{"compound": "GeNTe", "space_group": "C2/m, #12", "system": "(11-1) slab, Te-terminated, with Ge beneath, from the bulk band edges", "method": "r2SCAN+rVV10", "electron affinity [eV]": 4.03}
{"compound": "triclinic rubidium niobate", "system": "(01-1) slab, terminated by a half layer of Rb, with O beneath, from the bulk band edges", "method": "DFT-r2SCAN", "electron affinity [eV]": 0.80}
{"compound": "AlMnSi", "space_group": "I4mm, #107", "system": "(101) slab, terminated by a half layer of Si, with Al beneath, from the bulk band edges", "method": "DFT-HSE06", "electron affinity [eV]": 2.72}
{"compound": "c-sodium tetraselenophosphate", "system": "(110) slab, terminated by a half layer of Na, with Se beneath, from the bulk band edges", "method": "DFT-r2SCAN", "electron affinity [eV]": 2.77}
{"compound": "zavaritskite (bismuthyl fluoride)", "space_group": "P4/nmm, #129", "system": "(100) slab, BiOF-terminated, with BiOF beneath, from the bulk band edges", "method": "DFT-r2SCAN", "electron affinity [eV]": 1.91}
{"compound": "Ti2PbO6", "space_group": "C2/m, #12", "system": "(001) slab, O-terminated, with Ti beneath, from the bulk band edges", "method": "DFT-r2SCAN", "electron affinity [eV]": 6.09}
{"compound": "ZnCd2Hg2Te5", "space_group": "I-4m2, #119", "system": "(1110) slab, ZnCd2Hg2Te5-terminated, with ZnCd2Hg2Te5 beneath, from the bulk band edges", "method": "DFT-HSE06", "electron affinity [eV]": 4.54}
{"compound": "AlNa3S3", "space_group": "P21/c, #14", "system": "(100) slab, S-terminated, with Na beneath, from the bulk band edges", "method": "DFT-r2SCAN", "electron affinity [eV]": 1.60}